First-principles data

PdSi deposited on GaP(100)
functional: r2SCAN with HSE06 band edges
remark: this method failed a lab check: a barrier's change between two contacts on one III–V crystal; this method failed a lab check: a barrier's change between two nitrides or other such compounds on Si or Ge
n-type SBH: 1.38 eV
p-type SBH: 0.86 eV

cubic PbSe(100) on cubic Ar(111)
functional: r2SCAN+rVV10 with HSE06 band edges
VBO (PbSe relative to Ar): 6.47 eV

F-43m InP(110) on P-4m2 AlInAs2(100) [zincblende (110)], fit 3
functional: r2SCAN+rVV10 with HSE06 band edges
remark: this method missed its lab check
VBO (InP relative to AlInAs2): -0.24 eV
CBO (InP relative to AlInAs2): -0.26 eV

Rh2Si deposited on Si(100), with P segregated at the interface
functional: r²SCAN
interfacial energy per unit area (γ_int): 0.34 J/m2

Ir2Si deposited on Si(100), with Mg segregated at the interface
functional: r2SCAN with HSE06 band edges
remark: this method failed its lab check
n-type SBH: 0.64 eV
p-type SBH: 0.48 eV

monoclinic Ni3Sn4(001) on top of cubic CdTe(110)
functional: r2SCAN+rVV10
closest atomic contact across the interface: 2.51 Å
interface dipole potential: -0.09 eV

tetragonal MoO2(101) on top of hexagonal WC(11-20)
functional: r2SCAN+rVV10
separation work: 3.87 J/m2
closest atomic contact across the interface: 1.94 Å

hexagonal C(0001) on top of rhombohedral CrCl3(0001)
functional: r2SCAN+rVV10 with HSE06 band edges
remark: this method failed a lab check: a barrier's change between two metals on one substrate
n-type SBH: 0.64 eV
p-type SBH: 3.28 eV

CrIr on amorphous HfO2
functional: r²SCAN
remark: a learned potential made the glass
Φ_m,vac (separated metal slab): 4.389 eV
W_sep (unrelaxed): 2.890 J/m2

Ni(001) on Pd2Si(10−11) (Fe2P structure)
functional: r2SCAN+rVV10
remark: this method failed its lab check
ideal work of separation (W_sep): 3.37 J/m2
W_ad (capped at 2γ_metal): 3.37 J/m2
Young contact angle θ_Y: 81 deg

cubic AlAs(110) on cubic K2Se(110)
functional: r2SCAN+rVV10 with HSE06 band edges
VBO (AlAs relative to K2Se): 1.57 eV
CBO (AlAs relative to K2Se): 0.59 eV

hexagonal C(0001) on top of cubic GaN(110)
functional: r2SCAN+rVV10
remark: this method failed a lab check: work of separation
separation work: 0.38 J/m2

fcc Au(111) on top of monoclinic BaTi2O5(001)
functional: r2SCAN+rVV10 with HSE06 band edges
remark: this method failed a lab check: a barrier's change between two metals on one substrate
n-type SBH: 2.14 eV
p-type SBH: 1.43 eV

interface of Y0.5Bi0.5ScO3 with K0.5Na0.5NbO3 (substrate: K0.5Na0.5NbO3(001))
functional: a dielectric-dependent hybrid+SOC
remark: this method failed a lab check: barrier for electrons
CBO (K0.5Na0.5NbO3 relative to Y0.5Bi0.5ScO3): -2.140 eV

amorphous Sc2Ti2O7 on AlGaAs2
functional: r²SCAN
remark: a learned potential made the glass; this method failed its lab check
density ρ of the insulating film: 3.441 g cm⁻³
high-frequency dielectric constant of the insulator: 4.305

MoSi2N4 on GeI2
functional: r2SCAN+rVV10 with HSE06 band edges
remark: this method failed a lab check: barrier for holes
VBO (GeI2 relative to MoSi2N4): -0.256 eV